| formula | space group | system | method | remark | result |
|---|---|---|---|---|---|
| NiCu<sub>3</sub>Al<sub>3</sub> | Cm, monoclinic | - | LDA | - | density of states within about 0.2 eV of the Fermi level 0.238 states/eV per atom |
| In2AlBC2 | P-6m2 | at 2 GPa | PBE | - | density of states within about 0.2 eV of the Fermi level 0.361 states/eV per atom |
| GeSi<sub>3</sub>C<sub>3</sub>Sn | P3m1, trigonal | - | LDA (VWN) | - | density of states within about 0.2 eV of the Fermi level 0.223 states/eV per atom |
| Ir<sub>2</sub>B<sub>3</sub> | C2/m, monoclinic | uniaxially strained by +1.5% along [001], zero transverse strain | r2SCAN | - | density of states within about 0.2 eV of the Fermi level 0.303 states/eV per atom; energy relative to the unstrained cell 2.137 meV/atom; uniaxial stress, positive in tension 4.454 GPa |
| Fe<sub>2</sub>CoPt<sub>5</sub>Ni<sub>2</sub> | P4mm, tetragonal | -1% (100) biaxial strain | PBE | - | density of states within about 0.2 eV of the Fermi level 1.081 states/eV per atom; spin polarisation near the Fermi level -45.95 %; largest spin moment on one atom 2.938 μB; energy relative to the unstrained cell 3.535 meV/atom; mean in-plane stress, positive in tension -4.131 GPa |
| Ni<sub>3</sub>Ag<sub>3</sub>In<sub>2</sub> | Pm, monoclinic | - | AM05 | - | density of states within about 0.2 eV of the Fermi level 0.526 states/eV per atom |
| Ac2ZnGe | Fm-3m | - | LAK | - | density of states within about 0.2 eV of the Fermi level 0.699 states/eV per atom; mean Fermi velocity 4.507 10⁵ m/s |
| chromium(III) phosphide (CrP) | P6<sub>3</sub>/mmc, hexagonal | - | PBEsol | - | density of states within about 0.2 eV of the Fermi level 0.844 states/eV per atom; mean Fermi velocity 2.054 10⁵ m/s; spin polarisation near the Fermi level 42.41 %; largest spin moment on one atom 1.130 μB; energy relative to the Pnma structure 578.1 meV/atom |
| GeSc<sub>2</sub>Se<sub>2</sub>Te<sub>2</sub> | R3m, rhombohedral | - | PW91 | - | density of states within about 0.2 eV of the Fermi level 0.838 states/eV per atom |
| copper antimony disulphide (CuSbS<sub>2</sub>) | R3m, rhombohedral | pressure: 8 GPa | PBEsol | - | density of states within about 0.2 eV of the Fermi level 0.559 states/eV per atom; mean Fermi velocity 5.114 10⁵ m/s |
| MgAgCu | Imma, orthorhombic | - | LDA | - | density of states within about 0.2 eV of the Fermi level 0.383 states/eV per atom |
| Ti<sub>4</sub>MoN<sub>5</sub> | C2/m, monoclinic | -2% (001) biaxial strain | PBE | - | density of states within about 0.2 eV of the Fermi level 0.366 states/eV per atom |
| PbCdSeTe | Amm2, orthorhombic | pressure: 2 GPa | r2SCAN | - | density of states within about 0.2 eV of the Fermi level 0.096 states/eV per atom |
| CdI2-type platinum(IV) selenide | - | under biaxial strain of -3% in the (0001) plane, other dimensions fixed | r2SCAN | - | density of states within about 0.2 eV of the Fermi level 0.201 states/eV per atom; mean Fermi velocity 4.897 10⁵ m/s |
| Ca<sub>2</sub>TaTiO<sub>6</sub> | P4/mmm, tetragonal | pressure: 2.5 GPa | LDA | - | density of states within about 0.2 eV of the Fermi level 0.186 states/eV per atom |
| CsKCr<sub>4</sub>As<sub>4</sub> | C2/m, monoclinic | - | LAK | - | density of states within about 0.2 eV of the Fermi level 0.353 states/eV per atom |
| AlB<sub>3</sub>N<sub>2</sub>Sb<sub>2</sub> | P3m1, trigonal | - | LDA | - | density of states within about 0.2 eV of the Fermi level 0.207 states/eV per atom |
| PdNiTe<sub>4</sub> | P2/m, monoclinic | under biaxial strain of +3% in the (001) plane, other dimensions fixed | vdW-DF-C09 | - | density of states within about 0.2 eV of the Fermi level 0.511 states/eV per atom; energy relative to the unstrained cell 20.02 meV/atom; mean in-plane stress, positive in tension 3.963 GPa |
| VPbS<sub>2</sub> | P6<sub>3</sub>/mmc, hexagonal | -3% (11-20) biaxial strain | rev-vdW-DF2 | doubtful | density of states within about 0.2 eV of the Fermi level 0.317 states/eV per atom |
| Mo<sub>4</sub>CoPtNi<sub>2</sub> | P4/mmm, tetragonal | - | PBE | - | density of states within about 0.2 eV of the Fermi level 0.753 states/eV per atom; spin polarisation near the Fermi level 10.00 %; largest spin moment on one atom 0.895 μB |
| TiSSe | - | 2D slab, +1.5% in-plane uniaxial strain perpendicular to the shortest lattice vector | RPBE | - | density of states within about 0.2 eV of the Fermi level 0.176 states/eV per atom; energy relative to the unstrained cell 1.042 meV/atom; uniaxial stress, positive in tension 0.911 N/m |
| Na<sub>4</sub>SrCS | P-6m2, hexagonal | - | PBEsol | doubtful | density of states within about 0.2 eV of the Fermi level 0.185 states/eV per atom |
| HfSeTe | P3m1, trigonal | uniaxially strained by +3% along [11-20], zero transverse strain | PBE+D3(BJ) | - | density of states within about 0.2 eV of the Fermi level 0.208 states/eV per atom; energy relative to the unstrained cell 6.962 meV/atom; uniaxial stress, positive in tension 2.667 GPa |
| NiCu<sub>2</sub>Zn | P4/mmm, tetragonal | +1.6% (001) biaxial strain | r2SCAN | - | density of states within about 0.2 eV of the Fermi level 0.264 states/eV per atom; mean Fermi velocity 7.151 10⁵ m/s |
| CuZn | Pm-3m | on the lattice of AuZn | PBEsol | - | density of states within about 0.2 eV of the Fermi level 0.292 states/eV per atom; mean Fermi velocity 12.35 10⁵ m/s |
| NiAl | P213 | on the lattice of PtAl | r2SCAN+SOC | - | density of states within about 0.2 eV of the Fermi level 0.354 states/eV per atom |
| TiCu | P-6m2, hexagonal | - | revTPSS | - | density of states within about 0.2 eV of the Fermi level 1.059 states/eV per atom; mean Fermi velocity 2.966 10⁵ m/s |
| Hf<sub>2</sub>TiMoN<sub>4</sub> | P4mm, tetragonal | - | LAK | - | density of states within about 0.2 eV of the Fermi level 0.461 states/eV per atom |
| Ga<sub>2</sub>PSb | R3m, rhombohedral | +0.5% (0001) biaxial strain | PBE | - | density of states within about 0.2 eV of the Fermi level 0.050 states/eV per atom; energy relative to the unstrained cell 0.399 meV/atom; mean in-plane stress, positive in tension 0.622 GPa |
| PtPd3Ge4 | Pm | - | PBE+SOC | - | density of states within about 0.2 eV of the Fermi level 0.293 states/eV per atom |
| AlB2-type titanium diboride | - | pressure: 12 GPa | PW91 | - | density of states within about 0.2 eV of the Fermi level 0.121 states/eV per atom |
| titanium(I) fluoride (TiF) | P6<sub>3</sub>mc, hexagonal | pressure: 10 GPa | PBE | - | density of states within about 0.2 eV of the Fermi level 0.509 states/eV per atom; spin polarisation near the Fermi level -19.82 %; largest spin moment on one atom 0.460 μB |